WSe2, selenium recoil atom, 2H polytype, 3-fold W-coordinated, 150-atom supercell at 0 K, r2SCAN+rVV10 lattice constants, recoil along [-1 0.04 0.96 0.42], 4° from the nearest bond direction, impact parameter 0.2 Å to the W atom 2.5 Å ahead, single trajectory at a 35.7 eV recoil by PBEsol on r²SCAN geometries (remark: not checked against measurements) => stored defect energy after relaxation 8.70 eV